DFT results

According to r2SCAN on r2SCAN+rVV10 geometries, a Fe atom (in CHFeO2; bonded to 2 O, and to 2 O of the surface) of the adsorbed product of the step O-Fe(C5H5)* + HCOOH → O-Fe(O2CH)* + CpH (earlier: FeCp2 binds at O-H and loses Cp as CpH) on (101) surface of α-cristobalite SiO₂ with a single-silanol density of 4.9 nm⁻² (surface coverage 0.61 nm⁻²) (remark: the product may have lower forms; less sure, as electrons probably drifted into a level that the hole pulls down) has a Bader charge of Fe with the core hole (hole charge included) of 1.57 e, a Fe local magnetic moment (spin part, with core hole) of 2.87 Bohr magnetons and an extra electrons in the adsorbate's Bader volumes with the core hole relative to the ground state (overestimate of charge transfer) of 0.53.
At the r²SCAN level, Fe migration by the vacancy mechanism in TiSi (space group Pnma) (on Ti's site, paired with a vacancy of Ti, axes b < c < a) shows a Bader atomic charge of iron in the transition-state configuration of 0.29 e, a local magnetic moment on Fe in the transition state of 2.61 Bohr magnetons, a saddle-point relaxation volume of 1.1 Å3, a d_min(Fe-Si) at the TS of 2.49 angstrom and a d_min(Fe-Ti) at the TS of 2.86 angstrom.